Computed values

Within r2SCAN meta-GGA, cubic MgRuNiAl (space group F-43m) is found to have a density of 6.653 g/cm³, a mean nearest-neighbour (NN) spacing of 2.577 Å, a lattice parameter a of 5.951 Å and a mean Ru-site bond distance (CN = 8) of 2.577 Å.
tetragonal SrAg2P2 (space group I4/mmm) was studied in r2SCAN meta-GGA, where its density equals 6.027 g/cm³, its mean nearest-neighbour (NN) spacing equals 2.631 Å, its lattice parameter a equals 4.323 Å, its c-axis length equals 10.77 Å and its mean Ag-site bond distance (CN = 4) equals 2.660 Å.
Within r2SCAN meta-GGA, tetragonal NbTi2AlB (space group P4/mmm) is found to have a density of 4.787 g/cm³, a mean nearest-neighbour (NN) spacing of 2.308 Å, a lattice parameter a of 4.239 Å, a c-axis length of 4.370 Å and a mean Nb-site bond distance (CN = 2) of 2.185 Å.
Within r2SCAN meta-GGA, tetragonal NaSr2NSe (space group P4/mmm) is found to have a density of 4.014 g/cm³, a mean nearest-neighbour (NN) spacing of 2.631 Å, a lattice parameter a of 5.123 Å, a c-axis length of 4.591 Å and a mean Na-site bond distance (CN = 2) of 2.295 Å.
Within r2SCAN meta-GGA, orthorhombic SrAuZn (space group Imma) is found to have a density of 8.678 g/cm³, a mean nearest-neighbour (NN) spacing of 2.970 Å, a lattice parameter a of 5.499 Å, a b lattice parameter of 6.042 Å, a c-axis length of 8.063 Å and a mean Au-site bond distance (CN = 12) of 3.122 Å.
Within GGA-PBEsol, tetragonal CaAl2GaSi (space group I4mm) is found to have a density of 3.345 g/cm³, a mean nearest-neighbour (NN) spacing of 2.649 Å, a lattice parameter a of 4.199 Å, a c-axis length of 10.80 Å and a mean Ca-site bond distance (CN = 16) of 3.317 Å.
Within GGA-PBEsol, Cu4AgIn (space group Cmmm) is found to have a density of 9.605 g/cm³, a mean nearest-neighbour (NN) spacing of 2.536 Å, a lattice parameter a of 4.237 Å, a b lattice parameter of 9.209 Å, a c-axis length of 4.225 Å and a mean Cu-site bond distance (CN = 12) of 2.711 Å.
NbIr3Si4 (space group R3) was studied in r2SCAN meta-GGA, where its density equals 11.27 g/cm³, its mean nearest-neighbour (NN) spacing equals 2.390 Å, its lattice parameter a equals 6.851 Å, its c-axis length equals 8.501 Å and its mean Ir-site bond distance (CN = 13) equals 2.787 Å.
Within r2SCAN meta-GGA, L21 TiCu2Al (ε_biax = +1.6% in the (001) plane) is found to have a density of 6.202 g/cm³, a mean nearest-neighbour (NN) spacing of 2.600 Å, a shortest Ti nearest-neighbour distance of 2.600 Å, a maximum first-shell Ti–neighbour separation r_max of 2.600 Å and an ε_⊥ (normal to the (001) plane) of -2.049 %.
B2 RuAl (ε_biax = -1% in the (110) plane) was studied in r2SCAN meta-GGA, where its density equals 8.125 g/cm³, its mean nearest-neighbour (NN) spacing equals 2.556 Å, its shortest Al nearest-neighbour distance equals 2.556 Å, its maximum first-shell Al–neighbour separation r_max equals 2.586 Å and its ε_⊥ (normal to the (110) plane) equals 0.718 %. As measured, unstrained RuAl (B2, Pm-3m) has a density of 7.95 g/cm³.
tetragonal SrCuIrGe2 (space group I-4m2) was studied in GGA-PBEsol, where its density equals 8.781 g/cm³, its mean nearest-neighbour (NN) spacing equals 2.613 Å, its lattice parameter a equals 4.174 Å, its c-axis length equals 10.61 Å and its mean Cu-site bond distance (CN = 4) equals 2.454 Å.
Within r2SCAN meta-GGA, tetragonal Cs2PbClI5 (space group I4mm) is found to have a density of 4.669 g/cm³, a mean nearest-neighbour (NN) spacing of 3.153 Å, a lattice parameter a of 8.315 Å, a c-axis length of 11.76 Å and an average distance from I to the nearest atom of 2.979 Å.